DFT results

| Formula | Theory | Remark | Adsorption energy of the atom from vacuum, after it has incorporated into or reconstructed the surface [eV] |
|---|---|---|---|
| Nb/Al(100) (single adatom) | r2SCAN+rVV10 | this method missed its lab check on metal adatoms; probably depends on the cell's size; functionals disagree on its spin; one such structure, met by chance | -6.643 |
| a single Cr adatom on bare tetragonal W2N(001), of the β-Mo2N type | rev-vdW-DF2 | the same calculation in r2SCAN+rVV10 missed its lab check on metal adatoms; the surface is metastable, as it has a lower form; one such structure, met by chance | -3.932 |
| a single Mn adatom at a B step (with a triangular microfacet) of Zn(0001) | r2SCAN+rVV10 | this method missed its lab check on metal adatoms; probably depends on the cell's size; one such structure, met by chance | -2.811 |